Al on Ga's site with added H near the interface of amorphous Al2O3 on β-Ga2O3(-201), β-Ga₂O₃, d = 7.0 Å from interface 1 | HSE (remark: one site in one model; its depth differs with its charge; not checked against measurements) | binding energy (positive if bound) relative to interstitial H 4.3 Å into the β-Ga2O3 (Fermi level at the VBM of β-Ga2O3): 0.02 eV | binding energy (positive if bound) relative to interstitial H 4.3 Å into the β-Ga2O3 (Fermi level at mid-gap of β-Ga2O3): 0.02 eV | binding energy (positive if bound) relative to interstitial H 4.3 Å into the β-Ga2O3 (Fermi level at the CBM of β-Ga2O3): 0.02 eV